HSE06 predicts that substitutional antimony on the nitrogen site in AlN (charge +2, spin 1, about Cs symmetry, nucleus: N with 4 Al at 1.87 to 1.91 Å, 2.99 Å from the atom with the most spin, mean of 2 alike) has an isotropic ¹⁴N hyperfine coupling a of 9.31 MHz, an axial ¹⁴N hyperfine coupling b (A∥ = a + 2b) of 3.07 MHz, a quadrupole coupling eQVzz/h of ¹⁴N of -0.40 MHz, a field-gradient asymmetry η of 0.24, a net spin on the atom (in its Voronoi cell) of 0.119 electrons and a net s spin on the atom (in its PAW sphere) of 0.008 electrons.

r2SCAN on HSE06 geometries gives Mg on B's site in BN in F-43m (charge +1, spin 1, about C3v symmetry, nucleus: N with 3 B at 1.51 to 1.53 Å and 1 Mg at 1.85 Å, with the most spin, mean of 3 alike) (remark: probably depends on the cell's size; in a test radical the isotropic part was over 25% off the all-electron value) an isotropic ¹⁴N hyperfine coupling a of 6.71 MHz and an axial ¹⁴N hyperfine coupling b (A∥ = a + 2b) of 6.08 MHz.

r2SCAN on HSE06 geometries gives a calcium–beryllium defect pair (Ca$_\text{Ga}$–Be$_\text{Ga}$) in GaN (charge -1, spin 1/2, about C1 symmetry, nucleus: N with 1 Be at 1.79 Å and 3 Ga at 1.94 to 1.95 Å, 2.65 Å from the atom with the most spin) (remark: in a test radical the isotropic part was over 25% off the all-electron value) an isotropic ¹⁴N hyperfine coupling a of 17.6 MHz and an axial ¹⁴N hyperfine coupling b (A∥ = a + 2b) of 5.49 MHz.